Calculated properties

Formula & Space group & Case & Functional & Remark & Result \\
\hline
ordered W$_{0.25}$Mo$_{0.75}$S$_2$ & Cm, monoclinic & - & r2SCAN+D3(BJ)-ATM & - & softest optical mode frequency at q = 0 (negative if unstable) 27.38 1/cm \\
magnesium zinc telluride MgZn$_2$Te$_3$ & Imm2, orthorhombic & - & PBEsol & - & softest optical mode frequency at q = 0 (negative if unstable) 48.73 1/cm; one-third of the trace of the high-frequency dielectric tensor 7.719; directionally averaged long-wavelength refractive index 2.778 \\
Tl$_3$Br$_2$I & P$\bar{6}$m2, hexagonal & -0.5% uniaxial strain along [0001] & PBEsol & - & softest optical mode frequency at q = 0 (negative if unstable) 29.21 1/cm; one-third of the trace of the high-frequency dielectric tensor 5.629; directionally averaged long-wavelength refractive index 2.373 \\
Ga3P2As & P3m1 & - & LDA & - & softest optical mode frequency at q = 0 (negative if unstable) 62.53 1/cm \\
LaYS3 & P3m1 & - & PET-OMat-S (machine-learned potential) & - & softest optical mode frequency at q = 0 (negative if unstable) 76.33 1/cm \\
spinel Zr$_3$N$_4$ & - & - & PBE & - & softest optical mode frequency at q = 0 (negative if unstable) 71.84 1/cm; Δn (n$_e$ − n$_o$) 0.000 \\
Ga3AlP4 & Amm2 & - & PBEsol & - & softest optical mode frequency at q = 0 (negative if unstable) 73.96 1/cm; one-third of the trace of the high-frequency dielectric tensor 10.04; directionally averaged long-wavelength refractive index 3.169 \\
trigonal Te & - & +3.6% biaxial strain in the (0001) plane & PET-OMAD-S+D3(BJ) (machine-learned potential) & doubtful: it relaxed to a cell whose proportions differ from the given one's by over 8% & softest optical mode frequency at q = 0 (negative if unstable) 66.55 1/cm \\
γ-Ba$_4$Ta$_2$O$_9$ & P6$_3$/m, hexagonal & -1.2% biaxial strain in the (0001) plane & PBEsol & - & softest optical mode frequency at q = 0 (negative if unstable) 36.67 1/cm \\
BaCuSF & P4/nmm, tetragonal & on the lattice of BaCuSeF & PET-MAD-S 1.6 (machine-learned potential) & - & softest optical mode frequency at q = 0 (negative if unstable) 30.14 1/cm \\
Cu$_2$In$_2$S$_3$Se & C2, monoclinic & - & PBEsol & - & softest optical mode frequency at q = 0 (negative if unstable) 65.70 1/cm \\
hcp Ru & - & - & PBEsol & - & softest optical mode frequency at q = 0 (negative if unstable) 196.1 1/cm \\
Fe-Pt-Ni compound Fe$_3$PtNi$_2$ & P4/mmm, tetragonal & - & PET-OMat-S (machine-learned potential) & - & softest optical mode frequency at q = 0 (negative if unstable) 82.08 1/cm \\
ordered In$_{0.25}$Al$_{0.75}$Sb & Pmm2, orthorhombic & -0.75% biaxial strain in the (100) plane & PBE & - & softest optical mode frequency at q = 0 (negative if unstable) 44.24 1/cm \\
AuCu3-type LaPd$_3$ & - & -3% biaxial strain in the (001) plane & PBE & - & softest optical mode frequency at q = 0 (negative if unstable) 85.56 1/cm \\
ordered W$_{0.5}$Mo$_{0.5}$S$_2$ & P$\bar{6}$m2, hexagonal & -1% biaxial strain in the (0001) plane & GFN1-xTB (tight binding) & doubtful: it relaxed to a cell whose proportions differ from the given one's by over 8% & softest optical mode frequency at q = 0 (negative if unstable) 23.97 1/cm \\
ordered In$_{0.5}$Ga$_{0.5}$P & P3m1, trigonal & +2.4% biaxial strain in the (0001) plane & PBEsol & - & softest optical mode frequency at q = 0 (negative if unstable) 60.16 1/cm \\
GaSBr & Pmmn, orthorhombic & - & SevenNet-0+D3(BJ) (machine-learned potential) & - & softest optical mode frequency at q = 0 (negative if unstable) -54.03 1/cm \\
cubic PbTiO3 & Pm-3m & at 8 GPa & PBE & - & softest optical mode frequency at q = 0 (negative if unstable) -135.9 1/cm \\
SnSb & P4/mmm & +1.5% uniaxial strain along [110], other dimensions held & PBE & - & softest optical mode frequency at q = 0 (negative if unstable) 17.81 1/cm \\
indium gallium phosphide InGa$_2$P$_3$ & P3m1, trigonal & -3.6% biaxial strain in the (11-20) plane & PET-OMAD-S (machine-learned potential) & - & softest optical mode frequency at q = 0 (negative if unstable) 45.11 1/cm \\
ordered Sc$_{0.5}$In$_{0.5}$N & R$\bar{3}$m, rhombohedral & +2% biaxial strain in the (0001) plane, other dimensions held & MACE-MPA-0 (machine-learned potential) & - & softest optical mode frequency at q = 0 (negative if unstable) 79.28 1/cm \\
PbSiGe2 & P3m1 & - & PET-OMat-S (machine-learned potential) & - & softest optical mode frequency at q = 0 (negative if unstable) 29.35 1/cm \\
MnP-type NiSi & - & - & PBE & - & softest optical mode frequency at q = 0 (negative if unstable) 149.4 1/cm \\
calcium ruthenium lead oxide Ca$_2$RuPbO$_6$ & P4/mmm, tetragonal & - & MACE-MPA-0 (machine-learned potential) & - & softest optical mode frequency at q = 0 (negative if unstable) -188.9 1/cm \\
SiO$_2$ & Fd$\bar{3}$m, cubic & -0.5% biaxial strain in the (111) plane & Tersoff (force field) & - & softest optical mode frequency at q = 0 (negative if unstable) -271.4 1/cm \\
Hf$_3$S$_4$Se$_2$ & P$\bar{3}$m1, trigonal & P-3m1 order with 33% unlike pairs & PET-MAD-S 1.6+D3(BJ) (machine-learned potential) & - & softest optical mode frequency at q = 0 (negative if unstable) 17.25 1/cm \\
Ga$_4$Te$_2$SeS & P3m1, trigonal & +2.4% biaxial strain in the (0001) plane, other dimensions held & PBE+D3(BJ) & - & softest optical mode frequency at q = 0 (negative if unstable) 18.35 1/cm \\
tantalum niobium oxide TaNbO$_5$ & Pmc2$_1$, orthorhombic & +2.4% biaxial strain in the (010) plane, other dimensions held & PBEsol & - & softest optical mode frequency at q = 0 (negative if unstable) 31.81 1/cm; one-third of the trace of the high-frequency dielectric tensor 4.155; directionally averaged long-wavelength refractive index 2.038 \\
K$_2$TaSbO$_6$ & Fm$\bar{3}$m, cubic & - & PBE & - & softest optical mode frequency at q = 0 (negative if unstable) 124.3 1/cm \\
YNbO$_2$Se$_2$ & P$\bar{4}$m2, tetragonal & - & SevenNet-l3i5 (machine-learned potential) & doubtful: it relaxed to a cell whose proportions differ from the given one's by over 8% & softest optical mode frequency at q = 0 (negative if unstable) -70.91 1/cm \\
chromium niobium nitride Cr$_2$NbN$_3$ & Immm, orthorhombic & - & MACE-MPA-0 (machine-learned potential) & - & softest optical mode frequency at q = 0 (negative if unstable) -63.53 1/cm \\